Calculated properties

| formula | case | functional | remark | average bond length for the stretching mode [Å] | interatomic force constant along the bond axis, from the Cartesian Hessian [eV/Å²] | weight of the assigned motion in the band [%] |
|---|---|---|---|---|---|---|
| amorphous SiO₂ with a surface OH density of 4.1 nm⁻² | band of the antisymmetric Si-O stretch of O bonded to two Si (mixed with the rock of CH3 bonded to N; antisymmetric N-C stretch of CH3 bonded to N; one mode per cell) at the reacting site after the step O-H* + SiMe2(NMe2)2 → O-SiMe(NMe2)2* + CH4, 1.5 nm² cell | r²SCAN+rVV10 | one small patch, and a learned potential made the glass; the product may have lower forms | 1.613 | 26.3 | 43 |